Computed values

We ran r2SCANh on CaUZr22O24N16 (space group Pm, #6) and found that its calculated minimum direct energy gap is 3.11 eV, its calculated E_gap with SO coupling is 2.91 eV, its calculated density is 5.22 g cm⁻³ and its energy relative to competing phases is 17 meV atom⁻¹. When Fe6AlMoP8Se8 (space group P1, #1) is calculated with r2SCANh, the maximum local moment m_max is 1.27 Bohr magnetons and the spontaneous magnetization is 0.03 T. We ran r2SCAN+rVV10 on Sr4PdSe3 (space group Cmcm, #63) and found that its B0 is 45 GPa. When WSi2N4 (space group P63/mmc) is calculated with evGW0, the calculated bandgap energy is 2.82 eV. When FeZn2 (space group P4/mmm, #123) is calculated with r2SCAN, the B0 is 93 GPa. We ran r2SCAN on the (10-10) face of Mg2Ni2Ta2O9 (space group P-3c1, #165) and found that its surface formation energy is 1.29 J m-2. We ran r2SCAN on Na3Ru4O12 (space group P1) and found that its calculated bandgap energy is 0.11 eV. We ran r2SCAN on the (100) face of MnFeAl3Si (space group Amm2, #38) (remark: may be polar) and found that its surface formation energy is 1.62 J m-2. We ran r2SCAN on Ni6IrZn3Ga2C (space group Pmmm, #47) and found that its cell volume per atom is 11.6 Å³/atom. We ran r2SCAN on the (0001) face of Ca2Mg4P3Cl3 (space group P-3, #147) and found that its surface formation energy is 0.02 J m-2. We ran r2SCAN on the (111) face of Sr11P6O2 (space group C2, #5) (remark: may be polar) and found that its surface formation energy is 0.67 J m-2. When the (10-10) face of ordered Ta1.5Nb0.5S3 (space group P6322, #182) is calculated with r2SCAN+rVV10, the surface formation energy is 1.73 J m-2.